With DFT (PBEsol), we obtain for Mg4MoTeO10 in Amm2 (remark: doubtful: the cell and its end members may not have kept one structure) an energy of mixing from Mg2TeO5 and Mg2MoO5 in the Cmcm structure of 3.503 meV/atom.